Relaxed structures from a DFT study of Hf(NEtMe)4 adsorbed on Si(111), with one Cl on each top Si atom

They can include metastable forms and reference structures, such as a clean host or a free molecule. Learned potentials proposed many of the starting structures, and made any amorphous part.

A slab (C12Cl12H44HfN4Si72), relaxed in r2SCAN+rVV10 with the first 36 atoms held:
145
Lattice="13.3149 0 0 -6.6574 11.531 0 0 0 35" pbc="T T F"
H 4.439 0 5
H 11.096 0 5
H 1.11 1.922 5
H 7.767 1.922 5
H -2.219 3.844 5
H 4.439 3.844 5
H 1.11 5.766 5
H 7.767 5.766 5
H -2.219 7.688 5
H 4.439 7.688 5
H -5.548 9.61 5
H 1.11 9.61 5
Si 4.438 0 6.495
Si 11.096 0 6.495
Si 1.11 1.922 6.495
Si 7.767 1.922 6.495
Si -2.219 3.844 6.495
Si 4.438 3.844 6.495
Si 1.11 5.766 6.495
Si 7.767 5.766 6.495
Si -2.219 7.687 6.495
Si 4.438 7.687 6.495
Si -5.548 9.609 6.495
Si 1.11 9.609 6.495
Si 0 0 7.28
Si 6.657 0 7.28
Si 3.329 1.922 7.28
Si 9.986 1.922 7.28
Si 0 3.844 7.28
Si 6.657 3.844 7.28
Si -3.329 5.766 7.28
Si 3.329 5.766 7.28
Si 0 7.687 7.28
Si 6.657 7.687 7.28
Si -3.329 9.609 7.28
Si 3.329 9.609 7.28
Si 6.655 -0.001 9.626
Si 13.314 0 9.627
Si 3.329 1.923 9.626
Si 9.985 1.922 9.629
Si 0 3.843 9.627
Si 6.658 3.845 9.629
Si -3.328 5.764 9.629
Si 3.328 5.765 9.63
Si 0.001 7.687 9.63
Si 6.657 7.688 9.628
Si -3.329 9.607 9.627
Si 3.329 9.608 9.63
Si 2.219 0 10.405
Si 8.873 -0.001 10.411
Si -1.109 1.922 10.413
Si 5.549 1.923 10.409
Si 2.218 3.842 10.416
Si 8.877 3.844 10.418
Si -1.108 5.764 10.414
Si 5.548 5.768 10.414
Si -4.438 7.686 10.413
Si 2.219 7.687 10.42
Si -1.11 9.609 10.415
Si 5.549 9.61 10.418
Si 2.219 0 12.756
Si 8.869 -0.001 12.765
Si -1.109 1.922 12.768
Si 5.548 1.923 12.762
Si 2.216 3.839 12.772
Si 8.876 3.843 12.776
Si -1.107 5.763 12.769
Si 5.548 5.769 12.769
Si -4.438 7.686 12.768
Si 2.219 7.686 12.779
Si -1.112 9.61 12.771
Si 5.552 9.611 12.776
Si 4.435 0.005 13.531
Si 11.087 0.003 13.525
Si 1.109 1.913 13.543
Si 7.764 1.922 13.541
Si -2.217 3.842 13.543
Si 4.438 3.845 13.528
Si 1.111 5.761 13.545
Si 7.767 5.767 13.543
Si -2.218 7.683 13.534
Si 4.44 7.69 13.545
Si -5.538 9.612 13.538
Si 1.106 9.609 13.544
Cl 4.42 0.022 15.592
Cl 11.055 0.017 15.587
Cl 1.121 1.87 15.606
Cl 7.749 1.921 15.604
Cl -2.208 3.835 15.607
Cl 4.442 3.843 15.59
Cl 1.117 5.743 15.609
Cl 7.767 5.78 15.607
Cl -2.211 7.665 15.596
Cl 4.451 7.698 15.61
Cl -5.497 9.639 15.599
Cl 1.094 9.611 15.608
H 5.791 9.747 17.525
H 2.527 3.257 17.731
H -3.314 9.469 17.705
H -1.584 9.792 17.841
H 6.05 11.433 17.92
H 4.453 1.647 18.056
H 7.397 8.119 18.249
H 0.084 2.547 18.306
C -2.486 9.536 18.416
C 5.994 10.432 18.362
H 4.889 3.309 18.484
C 2.791 2.863 18.727
C 4.253 2.463 18.753
H -2.331 8.528 18.83
H 3.888 10.633 18.836
N 7.282 10.114 18.951
N 1.913 1.771 19.086
C 0.538 2.209 19.25
C 7.459 8.691 19.187
C 4.823 10.378 19.341
H 2.631 3.7 19.427
N -2.768 10.533 19.429
H -0.093 1.392 19.631
H -4.87 8.491 19.621
H -0.745 10.99 19.742
Hf -4.606 11.37 19.708
H 4.545 2.13 19.752
H 4.706 9.381 19.769
H 6.713 8.274 19.878
H 0.458 3.032 19.975
H 4.974 11.08 20.165
C -1.651 10.764 20.329
H -1.103 8.696 20.749
H 4.795 0.129 20.923
C -1.367 9.609 21.285
N -4.86 11.509 21.73
H 2.164 2.017 21.845
H -2.25 9.406 21.896
H 7.776 9.524 21.854
H -0.536 9.854 21.951
C 1.964 1.182 22.525
C -5.341 10.381 22.504
H 1.02 1.42 23.046
H 7.032 10.62 23.023
H 4.04 0.878 23.074
H -4.623 10.047 23.265
C 3.087 1.106 23.558
H 3.188 2.058 24.083
H 2.896 0.336 24.306

A slab (C12Cl12H44HfN4Si72), relaxed in r2SCAN+rVV10 with the first 36 atoms held:
145
Lattice="13.3149 0 0 -6.6574 11.531 0 0 0 35" pbc="T T F"
H 4.439 0 5
H 11.096 0 5
H 1.11 1.922 5
H 7.767 1.922 5
H -2.219 3.844 5
H 4.439 3.844 5
H 1.11 5.766 5
H 7.767 5.766 5
H -2.219 7.688 5
H 4.439 7.688 5
H -5.548 9.61 5
H 1.11 9.61 5
Si 4.438 0 6.495
Si 11.096 0 6.495
Si 1.11 1.922 6.495
Si 7.767 1.922 6.495
Si -2.219 3.844 6.495
Si 4.438 3.844 6.495
Si 1.11 5.766 6.495
Si 7.767 5.766 6.495
Si -2.219 7.687 6.495
Si 4.438 7.687 6.495
Si -5.548 9.609 6.495
Si 1.11 9.609 6.495
Si 0 0 7.28
Si 6.657 0 7.28
Si 3.329 1.922 7.28
Si 9.986 1.922 7.28
Si 0 3.844 7.28
Si 6.657 3.844 7.28
Si -3.329 5.766 7.28
Si 3.329 5.766 7.28
Si 0 7.687 7.28
Si 6.657 7.687 7.28
Si -3.329 9.609 7.28
Si 3.329 9.609 7.28
Si 6.658 -0.001 9.628
Si 13.313 0 9.629
Si 3.329 1.921 9.628
Si 9.987 1.922 9.63
Si -0.001 3.843 9.628
Si 6.658 3.844 9.629
Si 3.329 5.767 9.628
Si 9.985 5.764 9.627
Si -0.001 7.688 9.629
Si 6.657 7.688 9.629
Si -3.329 9.609 9.629
Si 3.329 9.61 9.628
Si 2.217 0 10.414
Si 8.877 0.001 10.416
Si -1.108 1.922 10.419
Si 5.549 1.921 10.412
Si 2.22 3.845 10.411
Si 8.877 3.844 10.416
Si -1.111 5.765 10.412
Si 5.548 5.766 10.415
Si -4.438 7.686 10.413
Si 2.219 7.69 10.413
Si -1.11 9.61 10.416
Si 5.547 9.609 10.416
Si 2.215 0.002 12.768
Si 8.878 0 12.773
Si -1.105 1.922 12.776
Si 5.548 1.92 12.766
Si 2.219 3.845 12.764
Si 8.877 3.844 12.773
Si -1.113 5.765 12.767
Si 5.547 5.765 12.771
Si 2.219 7.691 12.768
Si 8.877 7.684 12.767
Si -1.11 9.61 12.772
Si 5.546 9.608 12.772
Si 4.433 0.001 13.535
Si 11.098 0.001 13.544
Si 1.115 1.927 13.549
Si 7.767 1.922 13.54
Si -2.218 3.843 13.544
Si 4.438 3.841 13.532
Si 1.107 5.768 13.526
Si 7.766 5.764 13.543
Si -2.22 7.688 13.54
Si 4.436 7.686 13.543
Si -5.547 9.605 13.532
Si 1.108 9.611 13.543
Cl 4.416 0.01 15.599
Cl 11.107 0.005 15.608
Cl 1.154 1.943 15.611
Cl 7.768 1.923 15.603
Cl -2.207 3.84 15.607
Cl 4.443 3.827 15.594
Cl 1.097 5.78 15.587
Cl 7.761 5.759 15.606
Cl -2.222 7.69 15.604
Cl 4.431 7.679 15.607
Cl 1.105 9.616 15.606
Cl 7.77 9.59 15.594
H 0.115 0.087 17.512
H 5.754 1.491 17.692
H 2.143 3.899 17.736
H -0.772 2.216 17.968
H 3.044 5.372 18.119
H -4.943 11.197 18.083
C 0.742 0.049 18.415
H 6.735 3.611 18.441
H 4.983 3.824 18.352
H -2.287 10.903 18.368
C 2.246 4.702 18.478
H 1.304 5.269 18.455
C 5.618 1.79 18.744
N 0.918 1.392 18.941
C 5.783 3.293 18.871
C -0.327 2.141 18.972
H 6.668 9.607 18.951
N 4.338 1.326 19.234
H 6.426 1.289 19.303
H -0.152 3.161 19.329
C -2.375 11.409 19.341
C 6.784 10.594 19.407
H 12.231 1.692 19.631
H 5.797 10.925 19.735
N 2.547 4.153 19.785
H -3.328 11.084 19.785
Hf 2.589 2.128 19.891
H 5.754 3.601 19.919
H -1.578 11.021 19.992
H 1.213 6.58 20.324
H -5.899 10.495 20.293
H 3.604 5.833 20.454
C 2.801 5.16 20.797
C 1.577 5.994 21.17
H 0.765 5.346 21.508
H 3.175 4.653 21.692
H 0.445 2.024 21.791
N 2.493 1.655 21.867
H 1.818 6.692 21.974
H 4.448 0.959 22.117
C 1.2 1.728 22.531
C 3.54 1.107 22.704
H 0.9 0.727 22.885
H 3.248 0.134 23.13
H 1.441 3.709 23.373
H 3.798 1.764 23.545
C 1.148 2.709 23.7
H 0.138 2.762 24.11
H 1.817 2.408 24.508

A slab (C12Cl12H44HfN4Si72), relaxed in r2SCAN+rVV10 with the first 36 atoms held:
145
Lattice="13.3149 0 0 -6.6574 11.531 0 0 0 35" pbc="T T F"
H 4.439 0 5
H 11.096 0 5
H 1.11 1.922 5
H 7.767 1.922 5
H -2.219 3.844 5
H 4.439 3.844 5
H 1.11 5.766 5
H 7.767 5.766 5
H -2.219 7.688 5
H 4.439 7.688 5
H -5.548 9.61 5
H 1.11 9.61 5
Si 4.438 0 6.495
Si 11.096 0 6.495
Si 1.11 1.922 6.495
Si 7.767 1.922 6.495
Si -2.219 3.844 6.495
Si 4.438 3.844 6.495
Si 1.11 5.766 6.495
Si 7.767 5.766 6.495
Si -2.219 7.687 6.495
Si 4.438 7.687 6.495
Si -5.548 9.609 6.495
Si 1.11 9.609 6.495
Si 0 0 7.28
Si 6.657 0 7.28
Si 3.329 1.922 7.28
Si 9.986 1.922 7.28
Si 0 3.844 7.28
Si 6.657 3.844 7.28
Si -3.329 5.766 7.28
Si 3.329 5.766 7.28
Si 0 7.687 7.28
Si 6.657 7.687 7.28
Si -3.329 9.609 7.28
Si 3.329 9.609 7.28
Si 0 0 9.627
Si 6.658 0.001 9.63
Si 3.329 1.922 9.628
Si 9.984 1.922 9.627
Si 0.001 3.845 9.627
Si 6.656 3.844 9.629
Si -3.329 5.765 9.626
Si 3.328 5.766 9.629
Si 0 7.69 9.629
Si 6.658 7.687 9.628
Si -3.328 9.61 9.63
Si 3.328 9.611 9.628
Si 2.219 0.002 10.415
Si 8.878 0.001 10.419
Si -1.11 1.923 10.406
Si 5.547 1.922 10.416
Si 2.219 3.844 10.415
Si 8.875 3.844 10.413
Si -1.109 5.768 10.41
Si 5.547 5.766 10.416
Si -4.437 7.686 10.411
Si 2.22 7.69 10.415
Si -1.109 9.611 10.42
Si 5.547 9.609 10.411
Si 2.217 0.003 12.771
Si 8.881 0.001 12.776
Si -1.111 1.923 12.757
Si 5.547 1.922 12.772
Si 2.217 3.843 12.771
Si 8.875 3.844 12.767
Si -1.109 5.768 12.764
Si 5.547 5.767 12.773
Si -4.436 7.684 12.764
Si 2.22 7.691 12.77
Si -1.109 9.612 12.778
Si 5.547 9.609 12.764
Si 4.434 0.003 13.546
Si 11.105 0.002 13.54
Si 1.102 1.923 13.541
Si 7.766 1.923 13.54
Si -2.217 3.845 13.527
Si 4.436 3.845 13.539
Si 1.11 5.769 13.533
Si 7.768 5.765 13.54
Si -2.218 7.688 13.541
Si 4.439 7.69 13.542
Si -5.546 9.605 13.525
Si 1.112 9.613 13.546
Cl 4.417 0.013 15.611
Cl 11.152 0.013 15.6
Cl 1.057 1.931 15.603
Cl 7.762 1.927 15.604
Cl -2.211 3.842 15.588
Cl 4.422 3.844 15.602
Cl 1.106 5.777 15.597
Cl 7.77 5.759 15.603
Cl -2.216 7.681 15.604
Cl 4.439 7.698 15.605
Cl 1.123 9.622 15.609
Cl 7.775 9.583 15.586
H 9.828 1.613 17.587
H 2.052 3.821 17.553
H -6.183 11.347 17.883
H 2.68 1.437 17.985
H -0.346 4.612 17.957
H 10.787 2.928 18.23
H 4.02 2.527 18.343
H 3.568 10.911 18.257
H -4.637 10.65 18.353
C 10.255 2.015 18.518
C 3.012 2.239 18.648
C 2.074 3.427 18.581
H 7.173 9.737 18.606
C -5.69 10.741 18.657
N 0.732 3.107 19.018
H 8.458 3.127 18.998
C -0.134 4.273 18.982
N 11.213 1.072 19.068
H 2.474 4.246 19.203
C 3.997 11.268 19.207
C 9.117 2.391 19.466
H -1.103 4.062 19.46
H 0.304 5.119 19.532
H 4.774 10.559 19.506
H 8.509 1.524 19.729
H 3.061 1.836 19.662
Hf -0.263 1.538 19.868
H 3.198 11.211 19.96
N -5.865 11.345 19.963
H -3.406 10.056 20.218
H 9.514 2.819 20.39
H 7.558 9.522 20.989
C -5.356 10.547 21.06
C -3.832 10.48 21.129
H -3.413 11.479 21.267
N -0.555 2.086 21.801
H 0.693 3.745 21.781
H 11.209 0.686 22.005
H -3.513 9.856 21.966
H -5.738 10.972 21.993
C 0.148 3.14 22.513
C 11.752 1.422 22.606
H 11.011 2.137 22.995
H -0.582 3.81 22.998
H 1.89 1.997 23.089
H 12.177 0.888 23.466
C 1.134 2.629 23.56
H 1.64 3.462 24.054
H 0.635 2.042 24.332

A slab (C12Cl12H44HfN4Si72), relaxed in r2SCAN+rVV10 with the first 36 atoms held:
145
Lattice="13.3149 0 0 -6.6574 11.531 0 0 0 35" pbc="T T F"
H 4.439 0 5
H 11.096 0 5
H 1.11 1.922 5
H 7.767 1.922 5
H -2.219 3.844 5
H 4.439 3.844 5
H 1.11 5.766 5
H 7.767 5.766 5
H -2.219 7.688 5
H 4.439 7.688 5
H -5.548 9.61 5
H 1.11 9.61 5
Si 4.438 0 6.495
Si 11.096 0 6.495
Si 1.11 1.922 6.495
Si 7.767 1.922 6.495
Si -2.219 3.844 6.495
Si 4.438 3.844 6.495
Si 1.11 5.766 6.495
Si 7.767 5.766 6.495
Si -2.219 7.687 6.495
Si 4.438 7.687 6.495
Si -5.548 9.609 6.495
Si 1.11 9.609 6.495
Si 0 0 7.28
Si 6.657 0 7.28
Si 3.329 1.922 7.28
Si 9.986 1.922 7.28
Si 0 3.844 7.28
Si 6.657 3.844 7.28
Si -3.329 5.766 7.28
Si 3.329 5.766 7.28
Si 0 7.687 7.28
Si 6.657 7.687 7.28
Si -3.329 9.609 7.28
Si 3.329 9.609 7.28
Si 6.658 -0.001 9.627
Si 3.328 1.921 9.628
Si 9.987 1.922 9.63
Si -0.001 3.843 9.628
Si 6.658 3.845 9.627
Si 3.33 5.766 9.628
Si 9.984 5.766 9.628
Si 0.001 7.686 9.627
Si 6.656 7.687 9.629
Si -3.33 9.61 9.63
Si 3.329 9.61 9.628
Si -6.657 11.53 9.63
Si 2.219 0.001 10.42
Si 8.877 0 10.415
Si -1.108 1.921 10.417
Si 5.549 1.922 10.408
Si 2.219 3.844 10.41
Si 8.876 3.844 10.414
Si -1.111 5.766 10.412
Si 5.548 5.765 10.417
Si 2.22 7.688 10.413
Si 8.875 7.688 10.414
Si -1.108 9.608 10.41
Si 5.547 9.608 10.418
Si 2.219 0.003 12.778
Si 8.876 0 12.771
Si -1.106 1.92 12.774
Si 5.55 1.921 12.76
Si 2.219 3.844 12.762
Si 8.875 3.844 12.77
Si -1.113 5.766 12.767
Si 5.547 5.763 12.774
Si 2.22 7.688 12.768
Si 8.873 7.687 12.769
Si -1.107 9.607 12.762
Si 5.545 9.607 12.774
Si 4.445 -0.001 13.53
Si 11.095 0 13.542
Si 1.112 1.929 13.55
Si 7.766 1.922 13.54
Si 4.437 3.837 13.533
Si 11.095 3.842 13.536
Si 1.107 5.766 13.528
Si 7.766 5.765 13.543
Si -2.222 7.69 13.533
Si 4.437 7.684 13.547
Si 1.11 9.607 13.54
Si 7.765 9.609 13.541
Cl 4.474 0 15.591
Cl 11.096 0.003 15.605
Cl 7.766 1.925 15.603
Cl 1.132 1.966 15.612
Cl -2.217 3.839 15.601
Cl 4.431 3.81 15.595
Cl 1.103 5.769 15.591
Cl 7.765 5.764 15.606
Cl -2.229 7.707 15.596
Cl 4.429 7.672 15.611
Cl 1.111 9.601 15.603
Cl 7.757 9.607 15.605
H 2.379 0.035 17.453
H 0.002 0.186 17.534
H -1.285 5.915 17.624
H 3.538 5.348 17.745
H -0.035 3.857 18.018
H 1.864 5.351 18.261
C 2.443 0.294 18.518
H 5.004 3.565 18.537
C 0.023 0.416 18.611
H -1.683 3.637 18.577
C 2.891 5.278 18.634
C -0.996 5.678 18.648
H 3.359 0.881 18.652
H 12.529 1.133 18.793
C -0.748 4.18 18.799
N 1.286 1.055 18.948
H -0.097 6.248 18.896
H 3.007 7.412 18.995
H 5.426 10.252 19.099
H -4.084 10.889 19.078
H 7.15 9.902 19.197
N 3.058 3.985 19.273
H -1.799 6.011 19.307
C 6.395 10.666 19.39
C 4.448 3.632 19.486
C 3.159 6.477 19.541
H 4.183 6.477 19.919
H 4.525 2.659 19.981
Hf 1.539 2.794 19.982
N -0.231 3.773 20.096
H 4.979 4.352 20.124
H 2.479 6.466 20.396
H 6.376 10.864 20.465
H 11.194 3.579 21.017
C -1.132 4.027 21.198
H -1.288 5.098 21.382
H 2.049 0.139 21.595
N 2.082 2.196 21.842
H -0.728 3.589 22.113
H 2.531 4.208 22.249
C 2.133 0.862 22.412
C 2.514 3.237 22.758
H 3.116 0.698 22.883
H 0.051 0.705 22.974
H 3.532 3.049 23.131
C 1.034 0.584 23.434
H 1.855 3.344 23.629
H -5.546 11.095 23.817
H 1.095 1.262 24.286

A slab (Cl12H12Si72), relaxed in r2SCAN+rVV10 with the first 36 atoms held:
96
Lattice="13.3149 0 0 -6.6574 11.531 0 0 0 28" pbc="T T F"
H 4.439 0 5
H 11.096 0 5
H 1.11 1.922 5
H 7.767 1.922 5
H -2.219 3.844 5
H 4.439 3.844 5
H 1.11 5.766 5
H 7.767 5.766 5
H -2.219 7.688 5
H 4.439 7.688 5
H -5.548 9.61 5
H 1.11 9.61 5
Si 4.438 0 6.495
Si 11.096 0 6.495
Si 1.11 1.922 6.495
Si 7.767 1.922 6.495
Si -2.219 3.844 6.495
Si 4.438 3.844 6.495
Si 1.11 5.766 6.495
Si 7.767 5.766 6.495
Si -2.219 7.687 6.495
Si 4.438 7.687 6.495
Si -5.548 9.609 6.495
Si 1.11 9.609 6.495
Si 0 0 7.28
Si 6.657 0 7.28
Si 3.329 1.922 7.28
Si 9.986 1.922 7.28
Si 0 3.844 7.28
Si 6.657 3.844 7.28
Si -3.329 5.766 7.28
Si 3.329 5.766 7.28
Si 0 7.687 7.28
Si 6.657 7.687 7.28
Si -3.329 9.609 7.28
Si 3.329 9.609 7.28
Si 0 0 9.629
Si 6.657 -0.001 9.628
Si 3.329 1.921 9.629
Si 9.986 1.921 9.629
Si 0 3.844 9.629
Si 6.657 3.843 9.629
Si -3.329 5.765 9.629
Si 3.328 5.765 9.629
Si -0.001 7.687 9.629
Si 6.657 7.687 9.629
Si -3.329 9.609 9.628
Si 3.329 9.609 9.629
Si 2.219 0 10.414
Si 8.876 0 10.415
Si -1.109 1.922 10.415
Si 5.548 1.922 10.415
Si 2.219 3.843 10.415
Si 8.876 3.843 10.415
Si -1.11 5.765 10.415
Si 5.548 5.765 10.415
Si -4.439 7.687 10.415
Si 2.219 7.687 10.415
Si -1.11 9.609 10.415
Si 5.548 9.609 10.416
Si 2.218 -0.001 12.77
Si 8.877 -0.001 12.77
Si -1.109 1.922 12.77
Si 5.548 1.92 12.77
Si 2.218 3.843 12.77
Si 8.876 3.843 12.77
Si -1.111 5.766 12.771
Si 5.547 5.764 12.771
Si 2.218 7.687 12.771
Si 8.875 7.687 12.77
Si -1.11 9.609 12.771
Si 5.547 9.608 12.771
Si 4.438 0 13.541
Si 11.096 0 13.54
Si 1.109 1.922 13.541
Si 7.767 1.921 13.541
Si -2.22 3.844 13.541
Si 4.438 3.842 13.541
Si 1.109 5.765 13.541
Si 7.766 5.765 13.541
Si -2.22 7.688 13.541
Si 4.438 7.687 13.541
Si -5.548 9.609 13.541
Si 1.109 9.609 13.541
Cl 11.097 0 15.603
Cl 1.111 1.924 15.603
Cl 7.766 1.921 15.603
Cl 4.438 3.841 15.603
Cl 11.094 3.842 15.603
Cl 1.108 5.766 15.603
Cl 7.768 5.764 15.603
Cl -2.22 7.689 15.603
Cl 4.436 7.685 15.603
Cl 1.11 9.61 15.603
Cl 7.765 9.608 15.603
Cl -2.22 11.529 15.603

The free adsorbate (C12H32HfN4), relaxed in r2SCAN+rVV10:
49
C12H32HfN4
Hf -0.157 0.022 -0.208
C 3.215 -1.634 1.176
C 2.816 -0.44 0.313
N 1.706 -0.699 -0.588
C 2.065 -1.522 -1.724
H 2.365 -1.954 1.782
H 3.536 -2.479 0.565
H 4.039 -1.376 1.844
H 3.689 -0.094 -0.264
H 2.543 0.393 0.974
H 1.202 -1.654 -2.383
H 2.867 -1.057 -2.317
H 2.411 -2.525 -1.438
C 1.071 0.764 3.688
C 0.09 1.182 2.595
N -0.452 0.081 1.817
C -1.296 -0.805 2.592
H 1.892 0.18 3.268
H 0.582 0.156 4.45
H 1.489 1.642 4.185
H -0.73 1.759 3.056
H 0.596 1.875 1.908
H -0.74 -1.373 3.35
H -1.786 -1.53 1.938
H -2.088 -0.249 3.118
C 1.725 2.308 -2.205
C 0.401 2.863 -1.719
N -0.364 1.905 -0.953
C -1.642 2.454 -0.531
H 1.571 1.427 -2.833
H 2.359 2.009 -1.368
H 2.259 3.058 -2.791
H 0.581 3.768 -1.114
H -0.193 3.199 -2.585
H -2.209 1.723 0.063
H -2.274 2.731 -1.388
H -1.522 3.349 0.097
C -4 -1.078 -1.419
C -2.606 -0.89 -2.012
N -1.526 -1.187 -1.09
C -1.393 -2.596 -0.765
H -4.767 -0.801 -2.146
H -4.123 -0.453 -0.532
H -4.179 -2.115 -1.13
H -2.494 0.146 -2.343
H -2.509 -1.518 -2.912
H -1.271 -3.21 -1.67
H -2.249 -2.995 -0.205
H -0.503 -2.761 -0.144
